hydrohalite (NaCl·2H$_{2}$O) by r2SCAN → r²SCAN bandgap excluding SOC 5.78 eV
SnSc$_{2}$Se (Pmmn) by r2SCAN → g(E$_{F}$) 0.26 per eV per atom
Ca$_{2}$BN$_{2}$Br (R$\bar{3}$m) by r2SCAN → principal EFG component V$_{zz}$ at the Br site 5.61 ×10²¹ V/m², asymmetry parameter of the electric field gradient at Br 0.00, Br quadrupolar coupling magnitude 41.9 MHz, max. NQR freq. (Br) 20.9 MHz
FeMoV$_{6}$ (P4/mmm) by r2SCAN → E$_{f}$ -0.05 eV/atom
Hf$_{2}$MnK$_{2}$Te$_{6}$ (C2/m) by r2SCAN+rVV10 → Θ$_{CW}$ -21 K
AlPtHf (P$\bar{6}$2c) by r2SCAN → bulk modulus K 175 GPa
C$_{22}$H$_{24}$N$_{4}$O$_{10}$ (P$\bar{1}$) by r2SCAN+rVV10 → energy separation ΔE to the next valence band 0.31 eV
Al$_{8}$Zn (I4/mmm) by r2SCAN → volume-normalized absorption cross section of a small nanosphere in water (400–700 nm) 3.1 μm²/μm³, volume-normalized absorption cross section of a small nanosphere in water (700–1350 nm) 1.1 μm²/μm³
AuCo$_{3}$Zr$_{6}$Hf$_{2}$ (C222) by r2SCAN → total magnetic moment per atom 0.00 μ_B/atom
PaMnPb$_{2}$S$_{5}$ (Cmc2$_{1}$) by r2SCAN → E$_{f}$ -1.15 eV/atom
SrCo3Si2 (P6/mmm) by r2SCAN → bulk modulus K 145 GPa
TiGeO$_{4}$ (Cmmm) by r2SCAN → volume 9.9 Å3/atom